Computed values

| crystal | space group | system | theory | remark | result |
|---|---|---|---|---|---|
| TiCu2Se3 | No. 12 | iron-on-copper substitution (Fe_Cu), 4i site at (0.04, 0, 0.16) | r²SCAN with HSE06 band edges | - | number of unpaired electrons in the 0 charge state 3; number of unpaired electrons in the -1 charge state 2 |
| MoCu2O4 | No. 70 | oxygen self-interstitial (O_i) | r²SCAN with HSE06 band edges | further charges may be stable | number of unpaired electrons in the -1 charge state 1; number of unpaired electrons in the -2 charge state 0.00 |
| Ca2Al2Sn2O9 | Pbcn | F on O's site, site 4c at 0 0.47 0.25 | r²SCAN with HSE06 band edges | further charges may be stable | number of unpaired electrons in the +1 charge state 0.00; number of unpaired electrons in the 0 charge state 1 |
| ordered Hg0.5Zn0.5S | No. 8 | sulfur on the zinc site (S_Zn), Wyckoff position 2a (0.49, 0, 0.48) | r²SCAN with HSE06 band edges | further charges may be stable | number of unpaired electrons in the +3 charge state 1; number of unpaired electrons in the +2 charge state 0.00; number of unpaired electrons in the +1 charge state 1; number of unpaired electrons in the 0 charge state 0.00 |
| KAuI4O12 | No. 5 | potassium vacancy (V_K) | r²SCAN with HSE06 band edges | further charges may be stable | number of unpaired electrons in the 0 charge state 1; number of unpaired electrons in the -1 charge state 0.00 |
| Sc2SeS2 | No. 71 | zirconium-on-scandium substitution (Zr_Sc) | r²SCAN with HSE06 band edges | - | number of unpaired electrons in the +1 charge state 0.00; number of unpaired electrons in the 0 charge state 1 |
| barium zinc pyrophosphate (BaZnP2O7) | No. 2 | barium self-interstitial (Ba_i) | r²SCAN with HSE06 band edges | further charges may be stable | number of unpaired electrons in the +2 charge state 0.00; number of unpaired electrons in the +1 charge state 1; number of unpaired electrons in the 0 charge state 0.00 |
| ordered Ga1.5Al0.5O3 | No. 2 | aluminum vacancy (V_Al) | r²SCAN with HSE06 band edges | - | number of unpaired electrons in the -2 charge state 1; number of unpaired electrons in the -3 charge state 0.00 |
| PdPS | Pbcn | P vacancy | r²SCAN+rVV10 with HSE06 band edges | further charges may be stable | number of unpaired electrons in the 0 charge state 1 |
| Al6Sr2O11 | No. 58 | strontium vacancy (V_Sr), Wyckoff position 4g (0.04, 0.15, 0) | r²SCAN with HSE06 band edges | further charges may be stable | number of unpaired electrons in the -1 charge state 1; number of unpaired electrons in the -2 charge state 0.00 |
| ordered Sr0.5Ca0.5F2 | No. 166 | calcium vacancy (V_Ca) | r²SCAN with HSE06 band edges | further charges may be stable | number of unpaired electrons in the 0 charge state 0.00; number of unpaired electrons in the -1 charge state 1; number of unpaired electrons in the -2 charge state 0.00 |
| Be2BaSi2O7 | No. 31 | beryllium on the silicon site (Be_Si) | r²SCAN with HSE06 band edges | further charges may be stable | number of unpaired electrons in the 0 charge state 0.00; number of unpaired electrons in the -1 charge state 1; number of unpaired electrons in the -2 charge state 0.00 |